Calculated properties

At the r²SCAN+rVV10 level, Sc in place of Al paired with Sc in place of Al at the 180° domain wall on (10-10) in wurtzite AlN (the zigzag inversion boundary IDB*, charge 0, defect at (0.333, 0.667, 0) and (-0.333, 0.333, 0.5) of the non-polar parent's cell, one defect per 93 Å² of wall) (remark: not checked against measurements) shows a defect–wall interaction energy, with attraction counted as positive of 0.045 eV and an abs(E_domain 1 − E_domain 2) of the defect of 0.000 eV.

At the r²SCAN+rVV10 level, Si in place of Al at the 180° domain wall on (10-10) in wurtzite AlN (the zigzag inversion boundary IDB*, at +2% biaxial strain across the polar axis, charge +1, one defect per 93 Å² of wall) (remark: not checked against measurements; uncorrected for its images' field, which can attract the wall) shows a defect–wall interaction energy, with attraction counted as positive of 0.078 eV and an abs(E_domain 1 − E_domain 2) of the defect of 0.000 eV.

At the PBEsol on r²SCAN+rVV10 geometries level, Ta in place of Hf at the 180° domain wall on (010) in polar orthorhombic (Pca21) Hf0.5Zr0.5O2 (with the tetragonal pattern reversed and the polar layers in register, which is locally Pbca, cations ordered in planes that alternate along c, charge +1, defect at (0, 0, 0) of the non-polar parent's cell, one defect per 53 Å² of wall) (remark: not checked against measurements; uncorrected for its images' field, which can attract the wall) shows a defect–wall interaction energy, with attraction counted as positive of -0.005 eV and an abs(E_domain 1 − E_domain 2) of the defect of 0.000 eV.

According to PBEsol on r²SCAN+rVV10 geometries, Zr in place of Al at the 180° domain wall on (10-10) in wurtzite AlN (the zigzag inversion boundary IDB*, charge +1, one defect per 93 Å² of wall) (remark: not checked against measurements; uncorrected for its images' field, which can attract the wall) has a defect–wall interaction energy, with attraction counted as positive of 0.032 eV and an abs(E_domain 1 − E_domain 2) of the defect of 0.000 eV.

According to PBEsol on r²SCAN+rVV10 geometries, Hf on the Zr sublattice at the 180° domain boundary on (010) in polar orthorhombic ZrO2 (Pca2_1, No. 29) (tetragonal order reversed and polar layers in registry across the DW (local Pbca structure), defect charge 0, site (0, 0, 0) of the nonpolar reference cell, 1 defect/54 Å² of DW) (remark: not checked against measurements) has a defect–wall interaction energy, with attraction counted as positive of 0.004 eV and an abs(E_domain 1 − E_domain 2) of the defect of 0.000 eV.

At the HSE06 on r²SCAN+rVV10 geometries level, W_Nb at the 180° (11-20) DW in R3c-LiNbO3 (on the Y wall with the defect in charge state +1 at (0.5, 0.5, 0.5) of the paraelectric parent's rhombohedral cell, one defect every 82 Å² of wall) (remark: not checked against measurements; uncorrected for its images' field, which can attract the wall) shows a defect–wall interaction energy, with attraction counted as positive of 0.038 eV and an abs(E_domain 1 − E_domain 2) of the defect of 0.002 eV.

According to HSE06 on r²SCAN+rVV10 geometries, substitutional Al on the Hf site at the 90° head-to-tail (011) domain wall of orthorhombic Pca2_1 HfO2 (one defect of charge -1 per 74 Å² of twin boundary, at (0, 0, 0) in the nonpolar parent cell, b and c swapped across the boundary by (a,c,b)) (remark: not checked against measurements; the periodic cell distorts the wall's potential step; the wall slides freely from some places; uncorrected for its images' field, which can attract the wall) has a defect–wall interaction energy, with attraction counted as positive of 0.264 eV.

At the r²SCAN+rVV10 level, Fe in place of Ti paired with a vacancy of O at the head-to-tail 90° domain wall on (101) in tetragonal PbTiO3 (charge +1, defect at (0.5, 0.5, 0.5) and (1, 0.5, 0.5) of the non-polar parent's cell, one defect per 89 Å² of wall) (remark: not checked against measurements; the periodic cell distorts the wall's potential step; uncorrected for its images' field, which can attract the wall) shows a defect–wall interaction energy, with attraction counted as positive of 0.023 eV and an abs(E_domain 1 − E_domain 2) of the defect of 0.498 eV.

At the r²SCAN on r²SCAN+rVV10 geometries level, Zr substituting for Ti at the head-to-tail 90° (101) domain wall in tetragonal PbTiO3 (one defect per 89 Å² of domain wall, in charge state 0, at reduced coordinates (0.5, 0.5, 0.5) of the nonpolar parent cell) (remark: not checked against measurements) shows a defect–wall interaction energy, with attraction counted as positive of 0.124 eV and an abs(E_domain 1 − E_domain 2) of the defect of 0.001 eV.

According to r²SCAN on r²SCAN+rVV10 geometries, a vacancy of O at the 180° domain wall on (110) in polar orthorhombic (Pca21) Hf0.5Zr0.5O2 (with the tetragonal pattern reversed and the polar layers in register, cations ordered in planes that alternate along c, charge 0, defect at (0.25, 0.25, 0.25) of the non-polar parent's cell, 4-fold O site, one defect per 74 Å² of wall) (remark: not checked against measurements) has a defect–wall interaction energy, with attraction counted as positive of 0.037 eV and an abs(E_domain 1 − E_domain 2) of the defect of 0.028 eV.

According to r²SCAN on r²SCAN+rVV10 geometries, B substituting for Al at the 180° domain wall on (10-10) in wurtzite AlN (IDB* zigzag inversion boundary, net charge 0 on the defect, defect density on the wall 1 per 185 Å²) (remark: not checked against measurements) has a defect–wall interaction energy, with attraction counted as positive of 0.171 eV and an abs(E_domain 1 − E_domain 2) of the defect of 0.000 eV.

According to r²SCAN on r²SCAN+rVV10 geometries, N on the O sublattice at the 180° domain boundary on (010) in polar orthorhombic Hf0.5Zr0.5O2 (Pca2_1, No. 29) (with the tetragonal pattern reversed and the polar layers in register, which is locally Pbca, cations ordered in planes that alternate along c, charge -1, defect at (0.25, 0.25, 0.25) of the non-polar parent's cell, 4-fold O site, one defect per 53 Å² of wall) (remark: not checked against measurements; uncorrected for its images' field, which can attract the wall) has a defect–wall interaction energy, with attraction counted as positive of 0.014 eV and an abs(E_domain 1 − E_domain 2) of the defect of 0.005 eV.